DFT results

Task: estimate the PBEsol on r²SCAN+rVV10 geometries result for Sr5Ti4O13 in the Ruddlesden-Popper structure with lanthanum on strontium sites and aluminum on titanium sites (2 La and 2 Al in 2 formula units) (lowest-energy ordering found, stress-free, space group P-1, RP reference cell with a ≤ b) (remark: not checked against measurements; its symmetry isn't settled).
Answer: mean Born effective charge Z*aa of Sr 2.48 e, bb component of the Born effective charge tensor averaged over Sr sites 2.48 e, mean Z*cc(Sr) 2.74 e, mean Born effective charge Z*aa of La 4.40 e, bb component of the Born effective charge tensor averaged over La sites 4.40 e and mean Z*cc(La) 3.85 e

Task: estimate the PBEsol on r²SCAN+rVV10 geometries result for the layered Ruddlesden-Popper perovskite Sr5Hf4O13 (Cmc21, zero stress, ideal RP cell axes, a ≤ b) (remark: not checked against measurements).
Answer: mean Born effective charge Z*aa of Sr 2.46 e, bb component of the Born effective charge tensor averaged over Sr sites 2.46 e, mean Z*cc(Sr) 2.56 e, mean Born effective charge Z*aa of Hf 5.68 e, bb component of the Born effective charge tensor averaged over Hf sites 5.68 e and mean Z*cc(Hf) 5.45 e

Q: What does PBEsol on r²SCAN+rVV10 geometries give for Ca-doped SrTiO3 perovskite (4 Ca replacing Sr per 8 f.u.) (one SQS, (111)-oriented film, in-plane lattice fixed to that of SrRuO3, space group P1, pseudocubic a ≤ b ≤ c) (remark: not checked against measurements)?
A: The mean Born effective charge Z*aa of Sr is 2.48 e, the bb component of the Born effective charge tensor averaged over Sr sites is 2.54 e, the mean Z*cc(Sr) is 2.65 e, the mean Born effective charge Z*aa of Ca is 2.58 e, the bb component of the Born effective charge tensor averaged over Ca sites is 2.53 e and the mean Z*cc(Ca) is 2.49 e.